Q: What does scattering in proportion to the density of states in r2SCAN with spin-orbit coupling give for rhombohedral SrSn₂As₂ (R3̄m, No. 166) (temperature: 600, doping: 20)?
A: The Seebeck coefficient with 10²⁰ electrons per cm³ at 600 K, with scattering in proportion to the density of states is -93 μV/K and the Seebeck coefficient with 10²⁰ holes per cm³ at 600 K, with scattering in proportion to the density of states is 71 μV/K.

Task: estimate the Boltzmann transport with scattering in proportion to the density of states (r2SCAN's bands fitted to HSE06's, with spin-orbit coupling) result for rhombohedral KNa₂Cu₃As₂ (R3̄m, No. 166) (temperature: 600, bands: hse06, doping: 20).
Answer: Seebeck coefficient with 10²⁰ electrons per cm³ at 600 K, with scattering in proportion to the density of states -185 μV/K and Seebeck coefficient with 10²⁰ holes per cm³ at 600 K, with scattering in proportion to the density of states 87 μV/K

Q: What does scattering in proportion to the density of states in r2SCAN with spin-orbit coupling give for orthorhombic RbAuTe (Pmma, No. 51) (temperature: 600, doping: 20)?
A: The Seebeck coefficient with 10²⁰ electrons per cm³ at 600 K, with scattering in proportion to the density of states is -88 μV/K and the Seebeck coefficient with 10²⁰ holes per cm³ at 600 K, with scattering in proportion to the density of states is 191 μV/K.

Task: estimate the Boltzmann transport with scattering in proportion to the density of states (r2SCAN's bands fitted to HSE06's, with spin-orbit coupling) result for rhombohedral KSbTe₂ (R3̄m, No. 166) (temperature: 600, bands: hse06, doping: 20).
Answer: Seebeck coefficient with 10²⁰ electrons per cm³ at 600 K, with scattering in proportion to the density of states -36 μV/K and Seebeck coefficient with 10²⁰ holes per cm³ at 600 K, with scattering in proportion to the density of states 375 μV/K

Task: estimate the scattering in proportion to the density of states in r2SCAN with spin-orbit coupling result for tetradymite-type Sb₂Te₂Se (R3̄m, No. 166) (temperature: 600, doping: 20).
Answer: Seebeck coefficient with 10²⁰ electrons per cm³ at 600 K, with scattering in proportion to the density of states -65 μV/K and Seebeck coefficient with 10²⁰ holes per cm³ at 600 K, with scattering in proportion to the density of states 92 μV/K